Computed values

According to PBEsol, Ba4GaAl5MoO16 (space group No. 119) has a net spin moment of 0.00 μB/atom. According to PBEsol, Ba2MgB2N4 (space group I-42d) has a net spin moment of 0.00 μB/atom. At the r²SCAN+rVV10 level, CsInO2 (space group No. 33) shows a net spin moment of 0.00 μB/atom. At the r2SCAN level, LaPt4Ag (space group No. 216) shows a net spin moment of 0.00 μB/atom. According to r²SCAN+rVV10, MgHf4S8 (space group No. 216) has a net spin moment of 0.00 μB/atom. At the r²SCAN+rVV10 level, CsKS (space group No. 216) shows a net spin moment of 0.00 μB/atom. At the HSE06 level, CuAu-ordered GaAlN2 shows a net spin moment of 0.00 μB/atom. According to PBEsol, B2 LuCu has a net spin moment of 0.00 μB/atom. According to r2SCAN, ScGa3S6 (space group No. 144) has a net spin moment of 0.00 μB/atom. At the r²SCAN+rVV10 level, HfSn2S4 (space group C2/m) shows a net spin moment of 0.00 μB/atom. At the r2SCAN level, Th3Ni3Sb4 (space group No. 220) shows a net spin moment of 0.00 μB/atom. At the r²SCAN+rVV10 level, Ge3Se2S (space group No. 62) shows a net spin moment of 0.00 μB/atom. At the r2SCAN level, Ni7Fe2S8 (space group No. 166) shows a net spin moment of 0.00 μB/atom. At the r2SCAN level, Be3As2 (space group P-1) shows a net spin moment of 0.00 μB/atom. At the r²SCAN+rVV10 level, Sm5Bi6 (space group No. 129) (remark: 4f moments left out) shows a net spin moment of 0.00 μB/atom. At the r²SCAN+rVV10 level, CuBe2GaTe4 (space group No. 82) shows a net spin moment of 0.00 μB/atom. At the r2SCAN level, Na3(CN2)(N3) (space group No. 8) shows a net spin moment of 0.00 μB/atom. According to r²SCAN+rVV10, PbSnW2O8 (space group No. 5) has a net spin moment of 0.00 μB/atom. At the optB86b-vdW level, 1T-PtS2 (space group P-3m1) shows a net spin moment of 0.00 μB/atom. At the r2SCAN level, Ge2As2S7 (space group P21/c) shows a net spin moment of 0.00 μB/atom. According to r²SCAN+rVV10, Cs2NaPt3RhTe6 (space group No. 166) has a net spin moment of 0.00 μB/atom. According to r2SCAN, strontium zinc oxide (SrZnO2) (space group No. 62) has a net spin moment of 0.00 μB/atom. At the r2SCAN level, LiPt2 (space group No. 166) shows a net spin moment of 0.00 μB/atom. According to r2SCAN, Ba5C24F8 (space group P-3) has a net spin moment of 0.00 μB/atom. According to r²SCAN+rVV10, AuGaO2 (space group No. 166) has a net spin moment of 0.00 μB/atom. At the r²SCAN+rVV10 level, WC-type MoN (space group P-6m2) shows a net spin moment of 0.00 μB/atom. At the r²SCAN+rVV10 level, LiZr4S7 (space group No. 164) shows a net spin moment of 0.00 μB/atom. According to r2SCAN, NbZn2Ga (space group No. 131) has a net spin moment of 0.00 μB/atom. At the r2SCAN level, Ba4YBi2SbO12 (space group No. 123) shows a net spin moment of 0.00 μB/atom. According to rev-vdW-DF2, Y2N (space group R-3m) has a net spin moment of 0.00 μB/atom. At the r2SCAN level, Fe11Co5 (space group No. 123) shows a net spin moment of 2.42 μB/atom. At the r2SCAN level, Sr2Rh3Ir2B4 (space group No. 69) shows a net spin moment of 0.00 μB/atom.